DFT results

Task: estimate the LDA result for CdBiS₂Cl [#62] (remark: doubtful: it includes the strain energy of another functional's geometry).
Answer: formation enthalpy -0.8 eV atom⁻¹

Q: What does PBE give for Cs₁₂Bi₃Sb [#221]?
A: The formation enthalpy is -0.3 eV atom⁻¹.

Task: estimate the PBE result for Li₂BiNbO₆ [#12] (remark: doubtful: it includes the strain energy of another functional's geometry).
Answer: formation enthalpy -1.9 eV atom⁻¹

Q: What does PET-OMat-S (machine-learned potential) give for GeSi2N4 [R3m]?
A: The formation enthalpy is -0.7 eV atom⁻¹.

Q: What does SevenNet-0 (machine-learned potential) give for PtNiSi [I-4m2]?
A: The formation enthalpy is -0.6 eV atom⁻¹.

Task: estimate the PET-OMat-S (machine-learned potential) result for TaNb₂Si₆ [#21].
Answer: formation enthalpy -0.5 eV atom⁻¹

Q: What does LDA give for a 2D sheet of ordered NiGaS₂Br₀.₅Cl₁.₅ (remark: doubtful: it includes the strain energy of another functional's geometry)?
A: The formation enthalpy is -0.7 eV atom⁻¹.

Q: What does BLYP give for ZrGeO₄ [#88] (remark: doubtful: it includes the strain energy of another functional's geometry)?
A: The formation enthalpy is -2.6 eV atom⁻¹.